Simulation summary

## Ga2TaNbO8 (space group P2)
HSE06 results
enthalpy of mixing ΔH_mix from the P2/c end members GaTaO4 and GaNbO4: -0.151 meV per atom

## monoclinic Ga4TaNb3O16 (space group C2)
SG4 results
remark: doubtful: it includes the strain energy of another functional's geometry
enthalpy of mixing ΔH_mix from the P2/c end members GaTaO4 and GaNbO4: -0.163 meV per atom